Crystal, Space group, Case, Theory, Remark, Result
ZrTiGeSi3, C2221, "neutral Zr vacancy, 36-atom cell, from the pure elements", PET-OMAD-S (machine-learned potential), -, formation energy 3.7 eV
tetragonal CdZn4SSe4, No. 119, -, Stillinger-Weber (force field), -, lowest optical phonon at the zone centre (negative if imaginary) 56.55 cm⁻¹
monoclinic MgHgS2, No. 8, "copper substituting for magnesium (Cu_Mg) (site 2 of 2), sublattice concentration 1/8", DFT-LDA, doubtful: it includes the strain energy of another functional's geometry, substitution energy 3.4 eV
tetragonal BaRu2BP, No. 107, "neutral missing barium atom (v_Ba), 25-atom cell, chemical potentials of the pure elements", GGA-PBEsol, -, formation energy 3.6 eV
MgSc2Au4In, R-3m, "(11-20) surface, 11.7 Å film", GGA-PBEsol, -, work function 4.1 eV
Nb6CoRh, Pm-3, -, r²SCAN, -, formation energy -0.2 eV/atom
TiIr2Cu, P4/mmm, "neutral Ir vacancy, 32-atom cell", TM, -, density of states within about 0.4 eV of the Fermi level 0.700 states/eV per atom
WMoRh2, I4/mmm, "neutral Mo-on-W antisite, 32-atom cell", HSE, -, density of states within about 0.4 eV of the Fermi level 0.422 states/eV per atom
Zr2Ni2P3, P-1, "Fe substituting for Ni (site 1 of 2), 1 in 8", r²SCAN, -, substitution energy 0.8 eV
orthorhombic MnPt4CoNi3, No. 44, -, GGA-PBEsol, -, magnetic moment 0.9 μB/atom
cubic Fr2NiCl6, No. 225, "(110) face, 7.3 Å thick layer", r²SCAN, -, electron affinity 5.8 eV
orthorhombic Sc2Se, No. 62, "(100) face, 14.4 Å thick layer", HSE, -, work function 3.4 eV
tetragonal Nb2CoIrPb2, No. 115, -, DFT-LDA, -, bulk modulus 173 GPa
hexagonal Co3Ni, No. 194, "neutral missing cobalt atom (v_Co), Co-rich limit, 24-atom supercell", GGA-PBEsol, -, formation energy 2.1 eV
orthorhombic TaNiSi, No. 62, "(100) face, 9.2 Å thick layer", GGA-PBEsol, -, work function 4.9 eV
monoclinic Zr3S2Se4, No. 12, "2D sheet, 1-layer", vdW-DF, -, hole mass (harmonic mean over directions) 0.196 m_e
monoclinic CsAuNH3, No. 15, "rubidium substituting for cesium (Rb_Cs), sublattice concentration 1/8", HSE, -, calculated widest gap near the Fermi level 0.993 eV; calculated gap between filled and empty levels 0.993 eV
La5Pd5Zn2, C2/m, "neutral Pd-on-Zn antisite, 36-atom cell, from the pure elements", HSE, doubtful: it includes the strain energy of another functional's geometry, formation energy -0.9 eV
hexagonal Ru3Ga, No. 194, -, MS-B86bl, -, volume 14 Å³/atom
scheelite-type lutetium orthophosphate, -, "(001) face, 11.0 Å thick layer", r2SCAN+rVV10, -, surface energy 1.1 J/m2
orthorhombic CaTl2O4, No. 63, "germanium substituting for thallium (Ge_Tl), sublattice concentration 1/12", r²SCAN, -, calculated widest gap near the Fermi level 0.456 eV; calculated gap between filled and empty levels 0.000 eV
PtAl2 (platinum dialuminide), -, "(311)-oriented film, around 7 angstroms thick, outermost aluminum swapped out for indium", GGA-PBEsol, -, mean distance to the nearest neighbour 2.509 Å; height between the outermost atoms 6.732 Å; distance from a replaced site to the nearest atom of the rest of the film 2.661 Å
rhombohedral Mn2AuC, No. 166, "(11-20) face, 7.2 Å thick layer", PBEsol+DMFT, -, largest lasting moment of a d shell in the paramagnet 3.173 μB; largest instantaneous moment of a d shell 3.415 μB
BaLaFeO4, I4mm, "(100) surface, 3.8 Å film", HSE, -, electron affinity 1.7 eV